Calculated properties

Compound; Symmetry; Case; Functional; Density of states within about 0.4 eV of the Fermi energy [states/eV per atom]
ScCu5; F-43m; Lu substituting for Sc, 1 in 4; DFT (PBEsol); 0.505